La3GaSe6 [Cmc21]
functional: DD-r2SCANH with spin-orbit coupling
DD-r²SCANH direct–fundamental gap difference Eg,dir − Eg: 0.01 eV

orthorhombic Ba2Si5N8 [Pmn21]
functional: DD-r2SCANH with spin-orbit coupling
DD-r²SCANH direct–fundamental gap difference Eg,dir − Eg: 0.00 eV

ErO(NO3) [Aem2]
functional: DD-r2SCANH
remark: 4f levels left out
DD-r²SCANH direct–fundamental gap difference Eg,dir − Eg: 0.29 eV

3R-CuRhO2
functional: DD-r2SCANH with spin-orbit coupling
DD-r²SCANH direct–fundamental gap difference Eg,dir − Eg: 0.60 eV

monoclinic aluminum vanadium oxide AlV3O9 [C2/c]
functional: DD-r2SCANH
DD-r²SCANH direct–fundamental gap difference Eg,dir − Eg: 0.00 eV

monoclinic sodium tellurite [P21/c]
functional: DD-r2SCANH with spin-orbit coupling
DD-r²SCANH direct–fundamental gap difference Eg,dir − Eg: 0.05 eV

γ-zinc phosphate
functional: DD-r2SCANH with spin-orbit coupling
DD-r²SCANH direct–fundamental gap difference Eg,dir − Eg: 0.15 eV

monoclinic beryllium diphosphide [C2/c]
functional: DD-r2SCANH
DD-r²SCANH direct–fundamental gap difference Eg,dir − Eg: 0.11 eV

MgZrO3 [R-3]
functional: DD-r2SCANH with spin-orbit coupling
DD-r²SCANH direct–fundamental gap difference Eg,dir − Eg: 0.02 eV

monoclinic gallium aluminum telluride GaAlTe3 [Cc]
functional: DD-r2SCANH with spin-orbit coupling
DD-r²SCANH direct–fundamental gap difference Eg,dir − Eg: 0.44 eV

orthorhombic yttrium hafnium oxide Y2HfO5 [Cmcm]
functional: DD-r2SCANH with spin-orbit coupling
DD-r²SCANH direct–fundamental gap difference Eg,dir − Eg: 0.12 eV

orthorhombic potassium orthonitrate [Pnma]
functional: DD-r2SCANH
DD-r²SCANH direct–fundamental gap difference Eg,dir − Eg: 0.00 eV

tetragonal Ga2SiTe [I-42d]
functional: DD-r2SCANH with spin-orbit coupling
DD-r²SCANH direct–fundamental gap difference Eg,dir − Eg: 0.14 eV

half-Heusler TiPdSn [F-43m]
functional: DD-r2SCANH with spin-orbit coupling
DD-r²SCANH direct–fundamental gap difference Eg,dir − Eg: 0.79 eV

Zn3O(SO4)2 [P21/m]
functional: DD-r2SCANH with spin-orbit coupling
DD-r²SCANH direct–fundamental gap difference Eg,dir − Eg: 0.00 eV

GaAlP2 [P-4m2]
functional: DD-r2SCANH with spin-orbit coupling
DD-r²SCANH direct–fundamental gap difference Eg,dir − Eg: 0.08 eV

orthorhombic sodium strontium chloride Na2SrCl4 [Cmcm]
functional: DD-r2SCANH with spin-orbit coupling
DD-r²SCANH direct–fundamental gap difference Eg,dir − Eg: 0.00 eV

monoclinic lithium tantalum oxide LiTa3O8 [C2/c]
functional: DD-r2SCANH with spin-orbit coupling
DD-r²SCANH direct–fundamental gap difference Eg,dir − Eg: 0.10 eV

tetragonal Be5Te3Se2 [I-4m2]
functional: DD-r2SCANH with spin-orbit coupling
DD-r²SCANH direct–fundamental gap difference Eg,dir − Eg: 0.05 eV

CaNb2O6 [P21/c]
functional: DD-r2SCANH with spin-orbit coupling
DD-r²SCANH direct–fundamental gap difference Eg,dir − Eg: 0.02 eV

SrCaAl2Si2N6 [P1]
functional: DD-r2SCANH with spin-orbit coupling
DD-r²SCANH direct–fundamental gap difference Eg,dir − Eg: 0.00 eV

CuMg2GaSe4 [I-42m]
functional: DD-r2SCANH with spin-orbit coupling
DD-r²SCANH direct–fundamental gap difference Eg,dir − Eg: 0.00 eV

rhombohedral tellurium disulfide [R-3m]
functional: DD-r2SCANH with spin-orbit coupling
DD-r²SCANH direct–fundamental gap difference Eg,dir − Eg: 0.10 eV

trigonal lithium titanium nitride Li2TiN2 [P-3m1]
functional: DD-r2SCANH
DD-r²SCANH direct–fundamental gap difference Eg,dir − Eg: 0.63 eV

Mg2ZnAs2 [P3m1]
functional: DD-r2SCANH with spin-orbit coupling
DD-r²SCANH direct–fundamental gap difference Eg,dir − Eg: 0.25 eV

rhombohedral barium lutetium bismuth oxide Ba2LuBiO6 [R-3]
functional: DD-r2SCANH with spin-orbit coupling
DD-r²SCANH direct–fundamental gap difference Eg,dir − Eg: 0.22 eV

tetragonal silver beryllium tin sulfide Ag2BeSnS4 [I-4]
functional: DD-r2SCANH with spin-orbit coupling
DD-r²SCANH direct–fundamental gap difference Eg,dir − Eg: 0.00 eV

baddeleyite (zirconia)
functional: DD-r2SCANH with spin-orbit coupling
DD-r²SCANH direct–fundamental gap difference Eg,dir − Eg: 0.05 eV

trigonal K2SnAs2S6 [P-3]
functional: DD-r2SCANH with spin-orbit coupling
DD-r²SCANH direct–fundamental gap difference Eg,dir − Eg: 0.30 eV

monoclinic silver phosphide Ag2P3 [C2/m]
functional: DD-r2SCANH with spin-orbit coupling
DD-r²SCANH direct–fundamental gap difference Eg,dir − Eg: 0.54 eV

lime (calcium oxide)
functional: DD-r2SCANH
DD-r²SCANH direct–fundamental gap difference Eg,dir − Eg: 0.43 eV

BaCaGa4O8 [Imm2]
functional: DD-r2SCANH with spin-orbit coupling
DD-r²SCANH direct–fundamental gap difference Eg,dir − Eg: 0.00 eV